Computed values

[RPBE] W diffusion along the Σ13 (510)[001] symmetric tilt grain boundary in bcc Mo (remark: the same calculation in r2SCAN missed its lab check; may depend on the cell's width): W interstitial(cy) migration barrier along [1-50] = 3.67 eV